First-principles data

Compound, Space group, System, measured, Method, Remark, Result
Mg4 Mn1 S1 Te4, "I-4, no. 82", "(100) slab, t_film = 14.7 Å", -, PBEsol, -, magnetic moment 0.50 μB/atom
Ir3 W1, "Pm-3m, no. 221", "(111) slab, t_film = 6.7 Å", -, SOGGA, -, density of states within about 0.2 eV of the Fermi level 0.672 states/eV per atom
S4 Se2 Sn1 W2, -, 2D form, -, SCAN, doubtful, ionization potential 5.78 eV
B2 Rh5 Sc2 V1, "P4/mbm, no. 127", "Zr at the vanadium position (Zr_V), on 1 of 4 sublattice sites", -, r²SCAN, -, lattice constant a 9.300 Å; lattice constant c 3.108 Å; mean distance from the doped site to its 8 nearest neighbours 2.694 Å; change in volume per atom 1.421 %
Al1 Ba1 Ge1 Zn2, "I4mm, no. 107", "(100) slab, t_film = 6.7 Å", -, HISS+SOC, doubtful: it includes the strain energy of another functional's geometry, surface energy 0.86 J/m2
PtSnNb2S8, Pm, -, -, HSE06, -, calculated band gap 0.00 eV
CuP2BiSe6, R-3, "sheet, 2 layers", -, rev-vdW-DF2, -, ionization potential 5.63 eV
Cs3ClBr2, P-3m1, "(10-10) surface, 17.4 Å film", -, PBEsol, -, surface energy 0.23 J/m2
HfZrSnS6, R3, "sheet, 1 layer", -, r2SCAN+D3(BJ)+SOC, -, formation energy -1.32 eV/atom
Bi2S3O12, C2/c, -, Bi2S3O12 (phase not stated): formation enthalpy -2544.3 kJ/mol (298 K), SCAN+rVV10, doubtful: it includes the strain energy of another functional's geometry, formation energy -1.55 eV/atom
Al1 N2 Sc3, "P6_3/mmc, no. 194", -, -, LDA, -, density of states within about 0.4 eV of the Fermi level 0.386 states/eV per atom
Lu1 O4 Ta1, "P2_1/c, no. 14", "neutral Ta self-interstitial (Ta_i), calculated in a cell of 48 atoms", -, r2SCAN+rVV10, -, calculated widest gap near the Fermi level 2.220 eV; calculated gap between filled and empty levels 0.317 eV